Calculated properties

| compound | case | functional | ¹⁴N A-tensor eigenvalue of smallest magnitude [MHz] | nitrogen-14 hyperfine interaction tensor eigenvalue with the middle absolute value [MHz] | ¹⁴N hyperfine A-tensor eigenvalue with the largest absolute value [MHz] | core-polarization correction to the ¹⁴N Fermi-contact hyperfine coupling [MHz] |
|---|---|---|---|---|---|---|
| wurtzite aluminum nitride | C replacing N neighboring Sc replacing Al, charge 0, spin 1/2, about C3v symmetry, nucleus: N with 4 Al at 1.88 to 1.90 Å, 2.93 Å from the atom with the most spin, mean of 3 alike | HSE06 hybrid DFT | 3.66 | 3.73 | 11.1 | -2.29 |